Relaxed structures from a DFT study of Al on Ti's site next to Nb on Ti's site in SrTiO3 (I4/mcm)

They can include metastable forms, forms that only their symmetry keeps from distorting, and reference structures, such as a clean host or a free molecule. Many lattices were held, and may come from another functional. Learned potentials proposed many of the starting structures, and made any amorphous part.

A supercell with the defect (1 Al, 1 Nb, 78 O, 26 Sr and 24 Ti atoms), relaxed in r2SCAN:
130
Lattice="11.0356 -5.5178 0 8.2767 8.2767 3.913 -2.7588 2.759 11.7386" pbc="T T T"
Sr 11.035 -2.779 1.992
O 8.3 -2.707 1.956
Sr 2.758 -0.019 1.994
O 5.516 -0.034 1.961
Sr 8.258 -0.013 1.999
O 11.034 -0.037 1.955
Sr 5.518 2.738 1.996
O 2.783 2.811 1.957
O 9.614 -4.181 3.895
Ti 8.297 -2.787 3.937
O 6.948 -1.325 3.939
O 12.48 -1.318 3.935
Ti 5.476 -0.062 3.944
Ti 11.031 -0.002 3.939
O 4.094 1.334 3.895
O 9.616 1.334 3.892
O 15.124 1.328 3.888
O 1.343 1.433 3.877
O 6.857 1.44 3.882
O 12.372 1.444 3.866
Ti 8.251 2.74 3.946
Ti 2.762 2.755 3.941
O 4.206 4.09 3.948
O 6.967 4.207 3.939
O 12.491 4.208 3.941
Ti 5.516 5.519 3.945
O 9.607 6.843 3.902
O 6.848 6.967 3.874
O 4.17 -1.441 3.951
O 9.717 -1.422 3.953
Ti 13.787 2.753 3.964
O 9.728 4.09 3.952
O 15.251 4.076 3.957
Ti 11.026 5.51 4.009
Ti 8.279 8.278 3.951
O 8.266 -2.798 5.872
Sr 11.03 -2.767 5.881
Sr 2.758 0.026 5.852
O 5.536 0.042 5.874
Sr 8.271 0.01 5.881
Sr 13.786 0.004 5.903
O 11.063 0.052 5.869
O 2.759 2.724 5.87
O 8.28 2.726 5.874
O 13.785 2.72 5.872
Sr 5.525 2.765 5.891
Sr 11.026 2.774 5.904
Sr 16.556 2.756 5.914
Sr 8.287 5.521 5.905
Sr 13.778 5.519 5.909
O 5.536 5.566 5.869
O 11.055 5.557 5.904
O 8.275 8.245 5.871
O 6.828 -1.45 7.812
O 9.594 -1.308 7.779
Ti 11.019 -0.005 7.846
O 9.725 1.44 7.85
O 1.323 4.075 7.805
O 6.854 4.087 7.808
O 12.355 4.112 7.813
O 4.085 4.202 7.789
O 9.634 4.21 7.798
O 15.129 4.195 7.782
Ti 5.485 5.539 7.85
Al 11.039 5.521 7.824
O 9.727 6.928 7.848
Ti 8.256 -2.751 7.854
Ti 5.561 0.06 7.853
O 1.466 1.305 7.858
O 6.971 1.319 7.865
O 12.476 1.33 7.87
O 15.234 1.438 7.851
O 4.219 1.457 7.851
Ti 2.75 2.755 7.853
Ti 8.328 2.835 7.851
Ti 13.736 2.804 7.862
O 6.955 6.849 7.86
Ti 8.329 8.222 7.865
O 11.033 5.48 9.741
O 8.304 -2.709 9.784
Sr 2.747 0.03 9.83
O 5.508 -0.041 9.784
Sr 8.281 0.008 9.798
O 11.032 -0.042 9.783
Sr 11.032 2.737 9.762
Sr -0.006 2.758 9.82
O 2.777 2.804 9.785
Sr 5.519 2.773 9.792
O 8.298 2.806 9.789
O 13.818 2.812 9.787
Sr 2.752 5.517 9.792
O 5.52 5.478 9.786
Sr 8.251 5.525 9.761
Sr 13.822 5.522 9.76
Sr 5.519 8.275 9.784
O 8.298 8.322 9.782
O 4.079 1.318 11.721
O 9.587 1.307 11.719
O 1.326 1.454 11.713
O 6.83 1.46 11.698
O 12.347 1.47 11.697
Nb 11.045 5.526 11.703
O 4.069 6.82 11.715
O 9.567 6.82 11.707
O 6.823 6.986 11.703
O 12.344 6.994 11.688
O 9.74 -1.442 11.782
O 6.976 -1.302 11.759
Ti 5.501 -0.011 11.767
Ti 11.034 -0.001 11.767
Ti 8.25 2.725 11.766
Ti 13.827 2.719 11.769
Ti 2.753 2.758 11.772
O 9.753 4.043 11.776
O 4.23 4.069 11.781
O 15.268 4.061 11.783
O 1.467 4.223 11.763
O 6.996 4.228 11.764
O 12.526 4.228 11.758
Ti 5.531 5.5 11.768
Ti 8.237 8.307 11.79
O 6.984 9.743 11.762
Sr 11.036 2.731 13.738
O 13.793 2.721 13.694
Sr 8.248 5.529 13.75
Sr 13.821 5.523 13.738
O 5.541 5.569 13.696
O 11.058 5.577 13.695
O 8.282 8.244 13.694
Sr 5.525 8.273 13.742

A supercell with the defect (1 Nb, 78 O, 26 Sr and 25 Ti atoms, charge +1), relaxed in r2SCAN:
130
Lattice="11.0356 -5.5178 0 8.2767 8.2767 3.913 -2.7588 2.759 11.7386" pbc="T T T"
Sr 2.778 0.008 1.945
Sr 11.052 -2.773 1.957
O 8.297 -2.687 1.973
O 5.494 -0.079 1.977
O 11.004 -0.086 1.973
Sr 8.285 -0.007 1.96
Sr 5.537 2.748 1.96
O 2.77 2.816 1.973
O 9.605 -4.193 3.888
Ti 8.299 -2.761 3.9
Ti 5.537 0.001 3.911
Ti 11.046 -0.003 3.9
O 4.085 1.322 3.895
O 9.602 1.325 3.889
O 15.118 1.326 3.876
O 1.329 1.423 3.879
O 6.842 1.426 3.865
O 12.363 1.429 3.855
Ti 2.775 2.757 3.906
Ti 8.287 2.761 3.908
Ti 5.532 5.519 3.909
Ti 11.054 5.518 3.891
O 9.602 6.837 3.887
O 6.844 6.944 3.879
O 4.182 -1.438 4.011
O 9.702 -1.433 4
O 6.943 -1.337 3.969
O 12.463 -1.333 3.963
Ti 13.804 2.753 3.963
O 4.183 4.085 3.983
O 9.705 4.082 3.997
O 15.225 4.081 4.009
O 6.944 4.185 3.973
O 12.466 4.187 3.981
Sr 2.77 0.039 5.839
O 8.257 -2.837 5.888
Sr 11.048 -2.753 5.858
Sr 8.299 0.003 5.857
Sr 13.807 -0.011 5.871
O 5.543 0.071 5.89
O 11.054 0.067 5.883
O 2.742 2.689 5.887
O 8.252 2.677 5.888
Sr 11.043 2.749 5.866
O 13.775 2.671 5.886
Sr 5.532 2.766 5.86
Sr 16.578 2.754 5.876
Sr 8.286 5.52 5.855
Sr 13.816 5.523 5.871
O 5.52 5.581 5.885
O 11.05 5.596 5.886
O 8.269 8.205 5.887
Ti 8.277 -2.747 7.815
O 6.825 -1.45 7.807
O 9.589 -1.324 7.782
Ti 5.559 0.037 7.821
Ti 11.049 -0.006 7.812
Ti 2.772 2.758 7.82
Ti 8.304 2.774 7.814
Ti 13.806 2.757 7.843
O 1.313 4.068 7.804
O 6.838 4.079 7.804
O 12.357 4.078 7.796
O 4.076 4.191 7.79
O 9.598 4.188 7.768
O 15.118 4.183 7.779
Ti 5.525 5.518 7.816
Ti 11.056 5.524 7.778
Ti 8.294 8.273 7.816
O 1.44 1.303 7.903
O 6.953 1.321 7.922
O 12.466 1.318 7.903
O 4.198 1.436 7.879
O 9.707 1.429 7.879
O 15.221 1.428 7.889
O 6.942 6.843 7.894
O 9.704 6.94 7.896
Sr 8.252 5.517 9.748
O 8.283 -2.696 9.799
O 5.484 -0.087 9.799
O 11.021 -0.069 9.798
Sr 2.772 0.04 9.808
Sr 8.3 -0.009 9.78
Sr 11.049 2.716 9.754
Sr 0.015 2.768 9.783
O 2.772 2.819 9.8
Sr 5.526 2.764 9.777
O 8.303 2.839 9.805
O 13.797 2.831 9.801
O 5.509 5.443 9.8
O 11.004 5.408 9.791
Sr 2.774 5.505 9.775
Sr 13.845 5.518 9.754
Sr 5.534 8.276 9.77
O 8.28 8.345 9.802
Ti 5.519 -0.016 11.732
Ti 11.056 0.002 11.73
O 4.08 1.319 11.719
O 9.587 1.31 11.716
O 1.322 1.431 11.693
O 6.832 1.436 11.682
O 12.345 1.446 11.702
Ti 8.263 2.718 11.73
Ti 13.843 2.725 11.744
Ti -2.733 2.759 11.732
Ti 2.778 2.764 11.738
Ti 5.549 5.507 11.731
Nb 11.043 5.515 11.744
O 4.068 6.823 11.708
O 9.563 6.818 11.704
O 6.822 6.963 11.699
O 12.341 6.975 11.671
Ti 8.259 8.312 11.725
O 9.713 -1.441 11.809
O 6.95 -1.328 11.792
O 4.198 4.074 11.819
O 15.235 4.067 11.813
O 1.439 4.196 11.792
O 6.963 4.199 11.797
O 12.492 4.199 11.813
O 6.957 9.717 11.801
O 9.719 4.053 11.854
Sr 11.052 2.714 13.725
O 13.788 2.68 13.711
Sr 8.251 5.514 13.723
Sr 13.845 5.514 13.726
O 5.53 5.589 13.713
O 11.052 5.618 13.722
O 8.264 8.193 13.712
Sr 5.533 8.277 13.701
